First-principles data

| Compound | Symmetry | System | Method | γ_surf [J m⁻²] |
|---|---|---|---|---|
| Sr3Rh8B6(111) | Fmmm, No. 69 | outermost layer a half layer of Sr, subsurface Rh | r²SCAN | 1.71 |